Calculated properties

## rhombohedral CsBiSSe (R3m)
LDA results
volume: 30.5 Å³ per atom

## β-Al2TiO5, -1.2% (001) biaxial strain
HSE06 results
calculated band gap: 4.77 eV

## monoclinic Mg4HgPbSe4Te2 (Cm), +3% (010) biaxial strain, out-of-plane dimension fixed
rSCAN results
hole mass (harmonic mean over directions): 0.914 m_e

## Co4Ga3Ge (R-3m)
HSE06 results
remark: doubtful
formation energy: -0.12 eV per atom

## tetragonal Hg2SiTe4 (I-42m)
PBEsol results
remark: doubtful
static dielectric constant: 17.7

## rhombohedral CsHgAs3O6 (R3)
MACE-MPA-0 (machine-learned potential) results
bulk modulus: 23 GPa

## rhombohedral La2SnBr2 (R-3m)
PET-OMat-S+D3(BJ) (machine-learned potential) results
shear modulus (Hill average): 11.72 GPa
Young's modulus (Hill average): 29.87 GPa
elastic constant C11: 49.24 GPa
elastic constant C12: 14.10 GPa
elastic constant C13: 14.34 GPa
elastic constant C33: 24.77 GPa

## rhombohedral CdLa2MnO6 (R-3)
HLE17 results
hole mass (harmonic mean over directions): 2.192 m_e
largest spin moment on one atom: 3.029 μB